Calculated properties

rev-vdW-DF2 predicts that CH3CCH adsorbed on Mo(111) (remark: this method missed its lab check on binding energies) has a harmonic free energy of adsorption at 10 Pa (200 °C) of -1.92 eV, a harmonic free energy of adsorption at 10 Pa (300 °C) of -1.65 eV and a harmonic free energy of adsorption at 10 Pa (400 °C) of -1.38 eV.
RPBE//rev-vdW-DF2 predicts that CH2CHCCH adsorbed on the Al-terminated Al3Ta(110) surface (remark: the same calculation in rev-vdW-DF2 missed its lab check on binding energies) has a harmonic free energy of adsorption at 10 Pa (200 °C) of 0.29 eV, a harmonic free energy of adsorption at 10 Pa (300 °C) of 0.60 eV and a harmonic free energy of adsorption at 10 Pa (400 °C) of 0.91 eV.
r2SCAN+rVV10//rev-vdW-DF2 predicts that adsorbed AlCp(CH3CH(CH2)CH3)2 on the Al–Ir-terminated (110) surface of IrAl (remark: the same calculation in rev-vdW-DF2 missed its lab check on binding energies) has a harmonic free energy of adsorption at 10 Pa (200 °C) of -2.22 eV, a harmonic free energy of adsorption at 10 Pa (300 °C) of -1.86 eV and a harmonic free energy of adsorption at 10 Pa (400 °C) of -1.51 eV.
RPBE//rev-vdW-DF2 predicts that ZrCl3 adsorbed on Si-terminated ZrSi2(021) (axes c < a < b) (remark: the same calculation in rev-vdW-DF2 missed its lab check on binding energies) has a harmonic free energy of adsorption at 10 Pa (200 °C) of -0.66 eV, a harmonic free energy of adsorption at 10 Pa (300 °C) of -0.39 eV and a harmonic free energy of adsorption at 10 Pa (400 °C) of -0.11 eV.
optB88-vdW//rev-vdW-DF2 gives SiBr3CH3 adsorbed on the TiSi2 (131) facet terminated by silicon and titanium (C54 structure, a axis shortest, c axis longest) (remark: the same calculation in rev-vdW-DF2 missed its lab check on binding energies) a harmonic free energy of adsorption at 10 Pa (200 °C) of 0.02 eV, a harmonic free energy of adsorption at 10 Pa (300 °C) of 0.28 eV and a harmonic free energy of adsorption at 10 Pa (400 °C) of 0.53 eV.
rev-vdW-DF2 gives SiF3N(CH3)2 adsorbed on Si-terminated tetragonal MoSi2(112) (remark: this method missed its lab check on binding energies) a harmonic free energy of adsorption at 10 Pa (200 °C) of 0.58 eV, a harmonic free energy of adsorption at 10 Pa (300 °C) of 0.86 eV and a harmonic free energy of adsorption at 10 Pa (400 °C) of 1.13 eV.
rev-vdW-DF2 gives Zn(C2H5)(hfac) adsorbed on Rh(111) (hfac: hexafluoroacetylacetonate) (remark: this method missed its lab check on binding energies) a harmonic free energy of adsorption at 10 Pa (200 °C) of -1.06 eV, a harmonic free energy of adsorption at 10 Pa (300 °C) of -0.74 eV and a harmonic free energy of adsorption at 10 Pa (400 °C) of -0.42 eV.
r2SCAN+rVV10//rev-vdW-DF2 predicts that SiH3CH3 adsorbed on Co/Si-terminated CoSi(100) (remark: the same calculation in rev-vdW-DF2 missed its lab check on binding energies; the slab's lower magnetic state isn't used) has a harmonic free energy of adsorption at 10 Pa (200 °C) of -0.27 eV, a harmonic free energy of adsorption at 10 Pa (300 °C) of -0.03 eV and a harmonic free energy of adsorption at 10 Pa (400 °C) of 0.22 eV.
optB88-vdW//rev-vdW-DF2 gives atomic F adsorbed on N-terminated ε-TaN(10-11) (remark: the same calculation in rev-vdW-DF2 missed its lab check on binding energies) a harmonic free energy of adsorption at 10 Pa (200 °C) of -5.27 eV, a harmonic free energy of adsorption at 10 Pa (300 °C) of -5.06 eV and a harmonic free energy of adsorption at 10 Pa (400 °C) of -4.86 eV.
optB88-vdW//rev-vdW-DF2 gives CO2* on Si-terminated t-WSi2(112) (remark: the same calculation in rev-vdW-DF2 missed its lab check on binding energies) a harmonic free energy of adsorption at 10 Pa (200 °C) of 0.25 eV, a harmonic free energy of adsorption at 10 Pa (300 °C) of 0.50 eV and a harmonic free energy of adsorption at 10 Pa (400 °C) of 0.75 eV.
r2SCAN+rVV10//rev-vdW-DF2 gives NbBr4 adsorbed on Si-terminated NbSi2(10-12) (remark: the same calculation in rev-vdW-DF2 missed its lab check on binding energies) a harmonic free energy of adsorption at 10 Pa (200 °C) of -1.82 eV, a harmonic free energy of adsorption at 10 Pa (300 °C) of -1.53 eV and a harmonic free energy of adsorption at 10 Pa (400 °C) of -1.23 eV.
rev-vdW-DF2 predicts that NO bound to the (001) face of β-Mo2N terminated by both molybdenum and nitrogen (remark: this method missed its lab check on binding energies) has a harmonic free energy of adsorption at 10 Pa (200 °C) of -2.48 eV, a harmonic free energy of adsorption at 10 Pa (300 °C) of -2.22 eV and a harmonic free energy of adsorption at 10 Pa (400 °C) of -1.96 eV.
rev-vdW-DF2 gives Ni(CH2CHCH2)2* on the Ni-terminated δ-Ni2Si(100) surface (axes b < a < c) (remark: this method missed its lab check on binding energies) a harmonic free energy of adsorption at 10 Pa (200 °C) of -1.50 eV, a harmonic free energy of adsorption at 10 Pa (300 °C) of -1.21 eV and a harmonic free energy of adsorption at 10 Pa (400 °C) of -0.93 eV.
optB88-vdW//rev-vdW-DF2 predicts that cyclo[CH2CH2CH2CHCH]* on Ni/Si-terminated NiSi(111) (remark: the same calculation in rev-vdW-DF2 missed its lab check on binding energies) has a harmonic free energy of adsorption at 10 Pa (200 °C) of -0.35 eV, a harmonic free energy of adsorption at 10 Pa (300 °C) of -0.06 eV and a harmonic free energy of adsorption at 10 Pa (400 °C) of 0.22 eV.
r2SCAN+rVV10//rev-vdW-DF2 gives SiO adsorbed on Si-terminated IrSi(011) (axes b < a < c) (remark: the same calculation in rev-vdW-DF2 missed its lab check on binding energies) a harmonic free energy of adsorption at 10 Pa (200 °C) of -2.40 eV, a harmonic free energy of adsorption at 10 Pa (300 °C) of -2.15 eV and a harmonic free energy of adsorption at 10 Pa (400 °C) of -1.90 eV.
optB88-vdW//rev-vdW-DF2 gives Al(CH3)3 adsorbed on the Al/Co-terminated CoAl(110) surface (remark: the same calculation in rev-vdW-DF2 missed its lab check on binding energies; some starts fell apart, so it may be short-lived) a harmonic free energy of adsorption at 10 Pa (200 °C) of 0.23 eV, a harmonic free energy of adsorption at 10 Pa (300 °C) of 0.52 eV and a harmonic free energy of adsorption at 10 Pa (400 °C) of 0.81 eV.
optB88-vdW//rev-vdW-DF2 gives SiH2Br2/W(110) (remark: the same calculation in rev-vdW-DF2 missed its lab check on binding energies; some starts fell apart, so it may be short-lived) a harmonic free energy of adsorption at 10 Pa (200 °C) of -1.43 eV, a harmonic free energy of adsorption at 10 Pa (300 °C) of -1.16 eV and a harmonic free energy of adsorption at 10 Pa (400 °C) of -0.90 eV.
r2SCAN+rVV10//rev-vdW-DF2 predicts that NO/Co(0001) (remark: the same calculation in rev-vdW-DF2 missed its lab check on binding energies) has a harmonic free energy of adsorption at 10 Pa (200 °C) of -1.16 eV, a harmonic free energy of adsorption at 10 Pa (300 °C) of -0.92 eV and a harmonic free energy of adsorption at 10 Pa (400 °C) of -0.67 eV.
rev-vdW-DF2 predicts that CO adsorbed on the Al-terminated Al3Ti(110) surface (remark: this method missed its lab check on binding energies) has a harmonic free energy of adsorption at 10 Pa (200 °C) of -0.13 eV, a harmonic free energy of adsorption at 10 Pa (300 °C) of 0.10 eV and a harmonic free energy of adsorption at 10 Pa (400 °C) of 0.32 eV.
r2SCAN+rVV10//rev-vdW-DF2 predicts that CH3OH adsorbed on Al-terminated RuAl(100) (remark: the same calculation in rev-vdW-DF2 missed its lab check on binding energies) has a harmonic free energy of adsorption at 10 Pa (200 °C) of 0.34 eV, a harmonic free energy of adsorption at 10 Pa (300 °C) of 0.57 eV and a harmonic free energy of adsorption at 10 Pa (400 °C) of 0.81 eV.
r2SCAN+rVV10//rev-vdW-DF2 predicts that BH2F/Ir(211) (remark: the same calculation in rev-vdW-DF2 missed its lab check on binding energies; a bond is so stretched that an adsorbate may be little more than its pieces; some starts fell apart, so it may be short-lived) has a harmonic free energy of adsorption at 10 Pa (200 °C) of -0.49 eV, a harmonic free energy of adsorption at 10 Pa (300 °C) of -0.24 eV and a harmonic free energy of adsorption at 10 Pa (400 °C) of 0.00 eV.
optB88-vdW//rev-vdW-DF2 predicts that PtCl2 on the silicon-terminated PtSi(011) surface, Miller index referred to axes b < a < c (remark: the same calculation in rev-vdW-DF2 missed its lab check on binding energies) has a harmonic free energy of adsorption at 10 Pa (200 °C) of -3.09 eV, a harmonic free energy of adsorption at 10 Pa (300 °C) of -2.84 eV and a harmonic free energy of adsorption at 10 Pa (400 °C) of -2.60 eV.
optB88-vdW//rev-vdW-DF2 gives cyclo-CH2CH2CH2CH2CHCH adsorbed on Cu(111) (remark: the same calculation in rev-vdW-DF2 missed its lab check on binding energies) a harmonic free energy of adsorption at 10 Pa (200 °C) of 0.47 eV, a harmonic free energy of adsorption at 10 Pa (300 °C) of 0.70 eV and a harmonic free energy of adsorption at 10 Pa (400 °C) of 0.94 eV.
RPBE//rev-vdW-DF2 gives CO adsorbed on Si-terminated CoSi2(111) (remark: the same calculation in rev-vdW-DF2 missed its lab check on binding energies) a harmonic free energy of adsorption at 10 Pa (200 °C) of 0.02 eV, a harmonic free energy of adsorption at 10 Pa (300 °C) of 0.25 eV and a harmonic free energy of adsorption at 10 Pa (400 °C) of 0.48 eV.
r2SCAN+rVV10//rev-vdW-DF2 predicts that TiBr3 adsorbed on the N/Ti-terminated TiN(100) surface (remark: the same calculation in rev-vdW-DF2 missed its lab check on binding energies) has a harmonic free energy of adsorption at 10 Pa (200 °C) of -2.23 eV, a harmonic free energy of adsorption at 10 Pa (300 °C) of -1.94 eV and a harmonic free energy of adsorption at 10 Pa (400 °C) of -1.66 eV.
optB88-vdW//rev-vdW-DF2 predicts that cyclo[CH(SiH3)CHCHCHCH]/TiSi(210) (Si termination, b < c < a) (remark: the same calculation in rev-vdW-DF2 missed its lab check on binding energies) has a harmonic free energy of adsorption at 10 Pa (200 °C) of -0.22 eV, a harmonic free energy of adsorption at 10 Pa (300 °C) of 0.08 eV and a harmonic free energy of adsorption at 10 Pa (400 °C) of 0.37 eV.
optB88-vdW//rev-vdW-DF2 gives Al(dmap)I2 adsorbed on Al/Ni-terminated NiAl(110) (dmap: 1-dimethylamino-2-propoxide) (remark: the same calculation in rev-vdW-DF2 missed its lab check on binding energies; a bond is so stretched that an adsorbate may be little more than its pieces; some starts fell apart, so it may be short-lived) a harmonic free energy of adsorption at 10 Pa (200 °C) of -0.28 eV, a harmonic free energy of adsorption at 10 Pa (300 °C) of 0.03 eV and a harmonic free energy of adsorption at 10 Pa (400 °C) of 0.32 eV.
RPBE//rev-vdW-DF2 predicts that TiF4 on Al-terminated γ-TiAl(110) (remark: the same calculation in rev-vdW-DF2 missed its lab check on binding energies) has a harmonic free energy of adsorption at 10 Pa (200 °C) of -0.13 eV, a harmonic free energy of adsorption at 10 Pa (300 °C) of 0.15 eV and a harmonic free energy of adsorption at 10 Pa (400 °C) of 0.42 eV.
r2SCAN+rVV10//rev-vdW-DF2 predicts that surface-bound I atom on Si-terminated TaSi2(10-12) (remark: the same calculation in rev-vdW-DF2 missed its lab check on binding energies; the surface itself rearranges) has a harmonic free energy of adsorption at 10 Pa (200 °C) of -1.79 eV, a harmonic free energy of adsorption at 10 Pa (300 °C) of -1.58 eV and a harmonic free energy of adsorption at 10 Pa (400 °C) of -1.37 eV.
RPBE//rev-vdW-DF2 gives RuCl3 adsorbed on Ru(0001) (remark: the same calculation in rev-vdW-DF2 missed its lab check on binding energies; some starts fell apart, so it may be short-lived) a harmonic free energy of adsorption at 10 Pa (200 °C) of -1.89 eV, a harmonic free energy of adsorption at 10 Pa (300 °C) of -1.60 eV and a harmonic free energy of adsorption at 10 Pa (400 °C) of -1.33 eV.
rev-vdW-DF2 predicts that AlH2Cl adsorbed on the Al/Rh-terminated RhAl(110) surface (remark: this method missed its lab check on binding energies) has a harmonic free energy of adsorption at 10 Pa (200 °C) of -1.96 eV, a harmonic free energy of adsorption at 10 Pa (300 °C) of -1.72 eV and a harmonic free energy of adsorption at 10 Pa (400 °C) of -1.49 eV.
r2SCAN+rVV10//rev-vdW-DF2 gives Cu(P(CH3)3)(acac) adsorbed on Al-terminated θ-CuAl2(001) (acac: acetylacetonate) (remark: the same calculation in rev-vdW-DF2 missed its lab check on binding energies; a bond is so stretched that an adsorbate may be little more than its pieces) a harmonic free energy of adsorption at 10 Pa (200 °C) of -2.37 eV, a harmonic free energy of adsorption at 10 Pa (300 °C) of -2.04 eV and a harmonic free energy of adsorption at 10 Pa (400 °C) of -1.71 eV.